compound, symmetry, method, remark, energy of mixing from AlP and AlAs in the F-43m structure [meV/atom]
ordered AlAs0.5P0.5, No. 115, LDA, doubtful: it includes the strain energy of another functional's geometry, 6.093